Simulation summary

We ran r2SCAN meta-GGA on Zr substituting for Hf in HfPd6Al in P4/mmm (1 in 4) and found that its mean density of states in a window of roughly ±0.4 eV centred on EF is 0.403 states/eV per atom.

We ran r2SCAN meta-GGA on the (0001) surface of Ti3Nb2Al2 in R-3m (6.7 Å film) and found that its mean density of states in a window of roughly ±0.2 eV centred on EF is 1.359 states/eV per atom.

When triclinic Al4Ga2AsP5 in P1, triclinic is calculated with DFT (PBEsol) (remark: doubtful), the electron effective mass m* is 0.33 m₀.

We ran SOGGA on the (100) surface of MoPd2 in Cmcm (8.2 Å film) and found that its vacuum work function is 5.02 eV.

When Ga5AlP4As2 in Cm is calculated with DFT-LDA, the calculated largest eigenvalue gap in the neighborhood of the Fermi level is 1.220 eV and the calculated energy of the lowest unoccupied state relative to the highest occupied state is 1.220 eV.

When W at the Ru position (W_Ru) in orthorhombic ruthenium diboride in Pmmn, orthorhombic (1 out of 8) is calculated with r2SCAN meta-GGA, the energy of substitution is -0.16 eV.

When Mg at the Sc position (Mg_Sc) in cubic Ra2ScSbO6 in Fm-3m, cubic (1 out of 4) is calculated with DFT-LDA (remark: doubtful), the net spin magnetisation per cell is 0.269 Bohr magnetons and the largest on-site spin moment is 0.023 Bohr magnetons.

When the (010) surface of V4NiGa in Cmmm (12.4 Å film) is calculated with PBEsol+DMFT, the calculated band gap Eg is 0.00 eV.

When Al at the B position (Al_B) (site 3 of 5) in monoclinic B5N3As2 in Cm, monoclinic (x_Al = 20%) is calculated with DFT-LDA, the calculated energy of the lowest unoccupied state relative to the highest occupied state is 0.000 eV.

We ran r2SCAN meta-GGA on monoclinic calcium hexafluorotitanate in C2/m, monoclinic and found that its calculated band gap Eg is 5.39 eV.

We ran SG4 on a neutral missing Ca atom (v_Ca) in tetragonal CaRh2Ge2 in P4/nmm, tetragonal (30-atom supercell, referenced to the pure elements) (remark: doubtful: it includes the strain energy of another functional's geometry) and found that its E_f is 3.61 eV.

We ran MACE-MPA-0 (machine-learned potential) on trigonal ordered RbAl0.25In0.75BiH in P3m1, trigonal and found that its C44 is 10.97 GPa, its maximum zone-centre vibrational frequency of the computational cell is 1473 cm⁻¹, its E_mix (ref. RbInBiH and RbAlBiH, both P3m1) is 2.814 meV atom⁻¹, its Poisson's ratio νH in the Hill approximation is 0.295, its polycrystalline longitudinal elastic wave velocity vl is 2.496 km s⁻¹ and its S-wave velocity of the polycrystalline material is 1.347 km s⁻¹.

When tetragonal Ni9GeSb2 in P4/mmm, tetragonal is calculated with r2SCAN meta-GGA, the a-axis length is 3.648 Å and the cell parameter along the c axis is 10.87 Å.

We ran MS1 on Zn substituting for Cu (site 2 of 4) in PdCu4 in P42/m (1 in 32) (remark: doubtful: it includes the strain energy of another functional's geometry) and found that its energy of substitution is -0.67 eV.

When orthorhombic Zr2PdSi2(100) surface in Immm, orthorhombic (5.7-Å-thick slab) is calculated with DFT (PBEsol), the vacuum work function is 4.00 eV.

We ran DFT (PBEsol) on FeSeS in P21/c and found that its lowest zone-centre optic mode frequency (negative when imaginary) is 148.8 cm⁻¹.

When tetragonal VPt8(110) surface in I4/mmm, tetragonal (11.7-Å-thick slab) is calculated with r2SCAN meta-GGA, the vacuum work function is 5.44 eV.

When the (110) facet of stishovite (silica) in P42/mnm, tetragonal (8.9-Å-thick slab) is calculated with HSEsol, the ionization energy is 9.03 eV. When SiO2 (amorphous) is measured, the ionisation energy is 9.4 eV.

We ran DFT (PBEsol) on monoclinic VMo4(010) surface in C2/m, monoclinic (8.7-Å-thick slab) and found that its vacuum work function is 4.67 eV.

When orthorhombic ordered Ga0.75Al0.25P0.75Sb0.25 in Amm2, orthorhombic is calculated with MS0, the calculated largest eigenvalue gap in the neighborhood of the Fermi level is 0.576 eV and the calculated energy of the lowest unoccupied state relative to the highest occupied state is 0.576 eV.

We ran DFT-LDA on monoclinic ordered Sr0.5Ca0.5O2(010) surface in C2/m, monoclinic (9.5-Å-thick slab) and found that its ionization energy is 3.90 eV.

We ran vdW-DF-cx+U+SOC on a neutral missing W atom (v_W) (4-fold site) in monoclinic potassium neodymium tungstate in C2/m, monoclinic (cell size N_atoms = 24) and found that its net spin magnetisation per cell is 5.907 Bohr magnetons, its largest on-site spin moment is 2.797 Bohr magnetons and its maximum magnitude of the site-projected orbital moment is 1.693 Bohr magnetons.

When a free-standing 2D crystal of rhombohedral ordered Hf0.25Zr0.75Se2 in R-3m, rhombohedral (3-layer) is calculated with HISS+SOC, the conduction band minimum below the vacuum level is 5.16 eV.

We ran HSE06 hybrid DFT on orthorhombic NiZnGa in Pmmm, orthorhombic and found that its mean density of states in a window of roughly ±0.4 eV centred on EF is 0.287 states/eV per atom.